DFT results

We ran r²SCAN+rVV10 on TeSO (P-1) and found that its net magnetic moment is 0.00 μB per atom. When ScCrF5 (Pnma) is calculated with r²SCAN+U (remark: the magnetic order is undecided), the net magnetic moment is 0.57 μB per atom.